Simulation summary

According to HSE06@PBE, a freestanding sheet of ordered GaTe$_{0.5}$Se$_{0.5}$ (R3m) (1 ML) (remark: doubtful) has a CBM depth below vacuum of 3.51 eV. At the GGA-PBE level, the (010) surface of InGaAlP$_3$ (Cm) (thickness t = 6.0 Å) shows a CBM depth below vacuum of 4.79 eV.